Computed values

| Formula | Symmetry | Method | Result |
|---|---|---|---|
| BaLaO4Sr2 | Cm | MACE-MPA-0 (machine-learned potential) | G_Hill 41.14 GPa; Young's modulus (Voigt–Reuss–Hill average) 102.6 GPa; max. Γ phonon freq. (computed cell) 307.4 cm⁻¹; mixing enthalpy with respect to C2/m Ba3LaO4 and C2/m Sr3LaO4 5.772 meV per atom; Poisson's ratio from the Hill-averaged bulk and shear moduli 0.247; polycrystalline longitudinal elastic wave velocity vl 4.681 km s⁻¹ |
| KNa2O4V | I-42m | PBEsol | G_Hill 18.75 GPa; Young's modulus (Voigt–Reuss–Hill average) 49.21 GPa; elastic tensor component C11 102.4 GPa; elastic tensor component C12 21.91 GPa; elastic tensor component C13 34.61 GPa |
| AgIn3P2Se2 | P-4m2 | PET-OMAD-S (machine-learned potential) | G_Hill 23.12 GPa; Young's modulus (Voigt–Reuss–Hill average) 61.34 GPa; elastic tensor component C11 96.97 GPa; elastic tensor component C12 31.23 GPa; elastic tensor component C13 49.05 GPa; elastic tensor component C33 77.21 GPa |
| ZnHg3S3Se | R3m | Stillinger-Weber (force field) | G_Hill 24.80 GPa; Young's modulus (Voigt–Reuss–Hill average) 66.84 GPa; elastic tensor component C11 109.5 GPa; elastic tensor component C12 55.48 GPa; elastic tensor component C13 53.56 GPa; elastic tensor component C33 114.5 GPa |
| Al2LaScSi2 | P-3m1 | PET-OMAD-S (machine-learned potential) | G_Hill 42.28 GPa; Young's modulus (Voigt–Reuss–Hill average) 107.9 GPa; elastic tensor component C11 152.8 GPa; elastic tensor component C12 72.18 GPa; elastic tensor component C13 57.47 GPa; elastic tensor component C33 84.84 GPa |
| Si6C3SnGe2 | Fmm2 | PET-MAD-S 1.6 (machine-learned potential) | G_Hill 61.24 GPa; Young's modulus (Voigt–Reuss–Hill average) 154.3 GPa; max. Γ phonon freq. (computed cell) 712.6 cm⁻¹; mixing enthalpy with respect to Fmm2 Si2CSn and Fmm2 Si2CGe 1.877 meV per atom; Poisson's ratio from the Hill-averaged bulk and shear moduli 0.259; HV (empirical estimate) 9.248 GPa |
| Al6As4GaP3 | R3m | PET-OMat-S (machine-learned potential) | G_Hill 42.38 GPa; Young's modulus (Voigt–Reuss–Hill average) 106.3 GPa; elastic tensor component C11 136.1 GPa; elastic tensor component C12 43.78 GPa; elastic tensor component C13 35.35 GPa; elastic tensor component C33 146.3 GPa |
| TiTaZnC | R3m | PET-MAD-S 1.6 (machine-learned potential) | G_Hill 73.90 GPa; Young's modulus (Voigt–Reuss–Hill average) 189.8 GPa; elastic tensor component C11 262.5 GPa; elastic tensor component C12 81.63 GPa; elastic tensor component C13 104.1 GPa; elastic tensor component C33 214.7 GPa |